Compound; Symmetry; System; Theory; Nearest-neighbor distance averaged over all atoms [Å]; Distance between the top and bottom atomic planes of the slab [Å]; min. internuclear distance [Å]
In2PSb; C2; (100)-oriented surface, 4.4 Å thick film; HSE06; 2.571; 3.152; 2.487